Computed values

compound & space group & case & method & result \\
\hline
wurtzite GaN & - & Cd_Ga–Li_i complex, charge +1, spin 1/2, about Cs symmetry & PBEsol on HSE06 geometries & spin population summed over all Cd atoms 0.03 electrons; spin population summed over all Ga atoms 0.01 electrons; spin population summed over all Li atoms 0.00 electrons; spin population summed over all N atoms 0.97 electrons \\
rutile O2Sn & - & Cd_Sn center, charge 0, spin 1, about D2h symmetry & DD-PBE0 on HSE06 geometries & spin population summed over all Cd atoms 0.24 electrons; spin population summed over all O atoms 1.79 electrons; spin population summed over all Sn atoms -0.03 electrons \\
β-Ga2O3 & C2/m & Cd on Ga's site, charge 0, spin 1/2, on the Ga site with 6 O at a mean 2.00 Å, about C1 symmetry & DD-PBE0 on HSE06 geometries & spin population summed over all Cd atoms 0.10 electrons; spin population summed over all Ga atoms -0.02 electrons; spin population summed over all O atoms 0.92 electrons \\